Simulation summary

* otherwise H-covered Si(001)-2×1, reaction SiHCl* → Si* + HCl(g) (elimination from an adsorbed fragment; the group's Cl leaves with one of its own H atoms) bridging the two atoms of one dimer (Si and Si), 2.36 nm² cell: transition-state theory on RPBE//r2SCAN+rVV10 (remark: not checked against measurements) log10 of the rate constant of crossing the barrier in s⁻¹ (400 °C) -3.4, log10 of the rate constant of crossing the barrier in s⁻¹ (600 °C) 0.6, log10 of the rate constant of crossing the barrier in s⁻¹ (800 °C) 3.1, log10 of the rate constant of crossing the barrier in s⁻¹ (1000 °C) 4.8
* gas-phase electron-impact dissociative ionization PdF<sub>3</sub> + e⁻ → F⁺ + PdF<sub>2</sub> + 2e⁻: PBE0-D3(BJ)//ωB97X-D3(BJ) (remark: not checked against measurements; a ground state's spin is unsure) thermochemical threshold energy at 0 K 19.28 eV
* amorphous InGaZnO_x (In/Ga/Zn molar ratio 2/1/2), O atom (bonded to 2 In, 1 Ga and 1 Zn; 2.86 Å from the defect) at interstitial H (charge -1; as a hydroxyl; nearest metals Ga at 2.5 Å, Ga at 2.6 Å, Zn at 2.7 Å, Zn at 2.7 Å and Zn at 3.0 Å): r2SCAN meta-GGA (remark: not checked against measurements; a learned potential made the glass; it may ionize in a larger cell; metals trap two of the electrons, and in HSE06 such forms are almost never as stable as charge +1; includes a lasting rearrangement of the glass; without the cell's charged background, about 0.2 eV higher per unit of positive charge; with the core hole its sign may differ) initial-state O 1s binding-energy shift (relative to its element's mean in the defect-free film) 0.34 eV, initial-state O 1s binding-energy shift (relative to the same atom without the defect) 0.10 eV
* hydroxylated α-Al2O3(0001), with 15.3 bridging OH per nm², surface O atom (bonded to H and 2 Al, and to In of the adsorbate; donating 2 H bonds to O; 0.1 Å above the adsorbate-free surface's top heavy atom) beside intact adsorbed InEt3, coverage 0.73 per nm²: PBEsol ΔSCF on r2SCAN+rVV10 geometries (remark: its lab check passed, but had no case like this) core-level O 1s binding energy (from the vacuum level of the adsorbate-free surface, calibrated to one measured line) 535.78 eV, core-level O 1s binding-energy shift (relative to the substrate's own line) 1.44 eV
* vacant O site in amorphous In–Ga–Zn oxide (In:Ga:Zn = 3:1:1), 168-atom sample no. 4: HSE06 + transition-state theory with r2SCAN prefactors (remark: a learned potential made the glass; not checked against measurements; the highest saddle's energy is only estimated) log10 of the defect's diffusivity in cm²/s (at 100 °C, Fermi level at the conduction band minimum, with trapping at charge 0) -17.9, log10 of the defect's diffusivity in cm²/s (at 200 °C, Fermi level at the conduction band minimum, with trapping at charge 0) -14.4, log10 of the defect's diffusivity in cm²/s (at 300 °C, Fermi level at the conduction band minimum, with trapping at charge 0) -12.2, log10 of the defect's diffusivity in cm²/s (at 400 °C, Fermi level at the conduction band minimum, with trapping at charge 0) -10.7
* the fourth transition state in the aqueous cleavage of the Si-Sn bond of SiH2(OH)-SnH3 (a cluster model of SiGeSn) by HF, 3 further explicit waters, etchant at 1 mol/L, associative path; at this point: H transfer: B3LYP-D4/C-PCM Si-Sn distance (bond to the leaving group) 4.334 Å, magnitude of the imaginary frequency 1268 cm-1
* amorphous gallium zinc oxide (5:1 Ga:Zn) with one O replaced by N, at an O site originally bonded to Ga at 1.84 Å, Ga at 1.92 Å, Ga at 1.96 Å: HISS (remark: a learned potential made the glass; not checked against measurements, and a related check on crystals missed; a single hole may be bound too weakly; one site in one model) effective correlation energy U 0.88 eV
* gas-phase dissociation iPr-fmd⁺ (rearranged) → (CH3)2CHNCHNC(CH3)2 + H⁺, parent molecule: the neutral radical of the N,N'-diisopropylformamidinato ligand: ωB97M-V//ωB97X-D3(BJ) (remark: not checked against measurements) dissociation energy at 0 K 9.25 eV
* breaking of the Si-O bond of Si(OH)F<sub>2</sub>-OH by acid hydrolysis with H<sub>3</sub>O⁺ as the aqueous etchant, 3 further explicit waters, etchant at 1 mol/L, associative path: ωB97M-V/SMD//B3LYP-D4 (remark: this method missed its lab check; probably too high, as the hydronium must stay beside the bond) Gibbs energy of the reactant complex relative to the separated reactants (25 °C) 28.2 kJ/mol, Gibbs energy of the first transition state relative to the separated reactants (Si-O forms, 25 °C) 58.2 kJ/mol, Gibbs energy of the first intermediate relative to the separated reactants (adduct, 25 °C) 51.2 kJ/mol, Gibbs energy of the second intermediate relative to the separated reactants (adduct, 25 °C) 55.2 kJ/mol, Gibbs energy of the third intermediate relative to the separated reactants (adduct, 25 °C) 52.1 kJ/mol, Gibbs energy of the fourth transition state relative to the separated reactants (Si-O breaks, 25 °C) 57.6 kJ/mol
* an isolated pair of neutral Fe and Rb atoms, lowest electronic state found, relative to the separate atoms: scalar-relativistic ωB97M-V (remark: not checked against measurements) interaction energy (0.25 Å apart) 9895.2 eV, interaction energy (0.3 Å apart) 6555.8 eV, interaction energy (0.35 Å apart) 4368.2 eV, interaction energy (0.4 Å apart) 2997.5 eV, interaction energy (0.45 Å apart) 2141.3 eV, interaction energy (0.5 Å apart) 1573.8 eV
* hydroxylated m-ZrO<sub>2</sub>(-111) with 4.5 bridging OH/nm², reaction C4H12NOSi* + H2 → C4H13NOSi + H* at a full inhibitor layer of bis(dimethylamino)dimethylsilane (bound by SiMe2(NMe2)2 + H* → SiC4H12N* + C2H7N; 2.3 per nm²), 1.33 nm² cell: ωB97M-V//r2SCAN+rVV10 (remark: r2SCAN+rVV10 missed its lab check on layers' densities and losses; other bonds change too) reaction energy (from the separated reactants to the separated products) 2.90 eV, desorption energy of the gaseous product 1.39 eV
* bare copper(111), reaction Ru(dmbd)(CO)3 → Ru(dmbd)(CO)2* + CO* (Ru(dmbd)(CO)3 = tricarbonyl(2,3-dimethylbutadiene)ruthenium) at a full inhibitor layer of acetylacetone (enol) (bound by Hacac → C5H7O2* + ½ H2; 2.7 per nm²), 1.48 nm² cell, gas at 10 Pa: transition-state theory on optB88-vdW//r2SCAN+rVV10 (remark: not checked against measurements; the inhibitors move aside, over an unknown barrier; with estimated vibrations) Arrhenius activation energy of the reaction from the adsorbed state (250 °C) 1.42 eV, log10 of the rate constant of the reaction from the adsorbed state in s⁻¹ (250 °C) -2.6, log10 of the reverse rate constant in s⁻¹ (250 °C) 11.9, log10 of the forward rate per site in s⁻¹, ignoring the reverse reaction (250 °C) -11.5
* clean TiN(100), reaction C2H3O2* + H2O → AcOH + OH* at a full inhibitor layer of acetic acid (bound by AcOH → C2H3O2* + ½ H2; 5.6 per nm²), 1.78 nm² cell, gas at 10 Pa: transition-state theory on rev-vdW-DF2//r2SCAN+rVV10 (remark: r2SCAN+rVV10 missed its lab check on layers' densities and losses) Arrhenius activation energy of desorption of the gaseous product (250 °C) 0.72 eV, log10 of the rate constant of desorption of the gaseous product in s⁻¹ (250 °C) 10.7
* bimolecular gas-phase abstraction step SiH<sub>3</sub> + SiBr<sub>4</sub> → SiH<sub>3</sub>Br + SiBr<sub>3</sub>: transition-state theory with Eckart tunneling on r2SCAN-D4//ωB97X-D3(BJ) log10 of the rate constant in cm³ molecule⁻¹ s⁻¹ (100 °C, high-pressure limit) -15.1, log10 of the rate constant in cm³ molecule⁻¹ s⁻¹ (200 °C, high-pressure limit) -14.7, log10 of the rate constant in cm³ molecule⁻¹ s⁻¹ (300 °C, high-pressure limit) -14.4, log10 of the rate constant in cm³ molecule⁻¹ s⁻¹ (400 °C, high-pressure limit) -14.1
* wurtzite-type ZnO(0001) capacitor with Si-terminated CoSi<sub>2</sub>(111) electrodes at zero bias, 8 cation planes thick, fluorite-type CoSi2 strained to fit the film, abrupt single-domain model: PBEsol on r2SCAN+rVV10 geometries (remark: the same calculation in HSE06 missed its lab check; an electrode reconstructed; carriers spilled into the film in r2SCAN+rVV10, so barriers and fields reflect a pinned band edge, not the interface) electron barrier (interface that the polarization points away from) -1.18 eV, electron barrier (interface that the polarization points toward) -0.36 eV, hole barrier (interface that the polarization points away from) 1.88 eV, hole barrier (interface that the polarization points toward) 1.06 eV
* 3C-SiC (space group F-43m) doped with 1.8×10²¹ cm⁻³ As occupying 3.7% of the C sites, periodic array of neutral dopants, at the undoped r2SCAN lattice, no spin-orbit coupling: TASK on r2SCAN geometries (remark: not checked against measurements) Fermi level above the conduction band edge 0.725 eV
* Mn adatom on a free-standing 1H-MoTe<sub>2</sub> monolayer containing a single top-layer Te vacancy: RPBE on r2SCAN+rVV10 geometries (remark: the same calculation in r2SCAN+rVV10 missed its lab check) binding energy (at its deepest site, against the free atom, positive if bound) 3.06 eV, energy relative to an adatom on the pristine sheet (at its deepest site) -2.89 eV
* monoclinic HfO2 in P21/c, F on O's site next to interstitial H, on the O site with 3 Hf neighbours at a mean 2.08 Å, net spin 0 μB at charge +2 and 1 μB at charge +1: r2SCAN meta-GGA (remark: one charge is never the lowest (negative U); the pair isn't bound at some charges; from an extrapolated curve; such values missed their lab check) relaxation energy (charge +1, from the geometry of charge +2) 0.54 eV, Huang Rhys factor (charge +1, from the geometry of charge +2) 17
* underdense amorphous InGaZnO<sub>4</sub> of density 5.24 g/cm³, In atom (neighbours O at 2.02, 2.07, 2.11 and 2.17 Å; nearest metal Zn at 3.25 Å; 4.5 Å from the defect) at an O vacancy (charge +1; the missing O was bonded to 1 Ga and 3 Zn; nearest metals Ga at 1.8 Å, Zn at 2.5 Å, Zn at 2.5 Å, Zn at 2.7 Å and Zn at 3.7 Å): LAK on r2SCAN geometries (remark: a learned potential made the glass; this form is never the stable one in HSE06) net s spin on the atom (in its PAW sphere) 0.002 electrons, net p spin on the atom (in its PAW sphere) 0.000 electrons, net d spin on the atom (in its PAW sphere) 0.000 electrons
* an extra Li atom in amorphous TaN, relaxed from the largest voids, mean over sites: r2SCAN meta-GGA (remark: a learned potential made the glass) Bader charge of Li (at rest) 0.86 e, Bader volume of Li (at rest) 3.0 Å³, magnetic moment of Li (at rest) 0.0 μB, distance from Li to its nearest atom (at rest) 1.99 Å
* Mg/La co-doped CaTiO<sub>3</sub> perovskite (1 Mg replacing Ti and 2 La replacing Ca per 8 f.u.), lowest arrangement found, stress-free, space group P1: r2SCAN+rVV10 (remark: not checked against measurements) theoretical band gap 2.7 eV
* the gas-phase dissociation i-C3F7CN → CF3CFCN + CF3, parent molecule: heptafluoroisobutyronitrile: PBE0-D3(BJ)//ωB97X-D3(BJ) (remark: not checked against measurements) bond dissociation energy at 0 K 3.12 eV
* Mo(CH<sub>2</sub>CHCH<sub>2</sub>)<sub>4</sub>/CH<sub>3</sub>CH<sub>2</sub>OH process for Mo, Mo(CH<sub>2</sub>CHCH<sub>2</sub>)<sub>4</sub>(g) + 2 CH<sub>3</sub>CH<sub>2</sub>OH(g) → Mo(s) + 4 CH<sub>3</sub>CHCH<sub>2</sub>(g) + 2 CH<sub>3</sub>CHO(g): RPBE//rev-vdW-DF2 (remark: this method missed its lab check, putting depositions too far uphill) electronic reaction energy -1.81 eV, reaction free energy with each gas at 1 bar (200 °C) -5.09 eV, reaction free energy with each gas at 1 bar (300 °C) -5.71 eV, reaction free energy with each gas at 1 bar (400 °C) -6.32 eV
* amorphous In-Ga oxide (In:Ga = 1:5), Ga atom (neighbours O at 1.89, 1.90, 1.93 and 2.20 Å; H at 1.55 Å; nearest metal Ga at 2.69 Å; 1.55 Å from the defect) at an O vacancy holding one H (charge -1; as H on metal; the missing O was bonded to 3 Ga; nearest metals Ga at 2.1 Å, Ga at 2.2 Å, Ga at 2.3 Å, Ga at 3.1 Å and Ga at 3.7 Å): HSE06 ΔSCF on r2SCAN geometries (remark: not checked against measurements; a learned potential made the glass; metals trap two of the electrons, and in HSE06 such forms are almost never as stable as charge +1; includes a lasting rearrangement of the glass; without the cell's charged background, about 0.2 eV higher per unit of positive charge) core-level Ga 2p binding-energy shift (relative to its element's mean in the defect-free film) -0.18 eV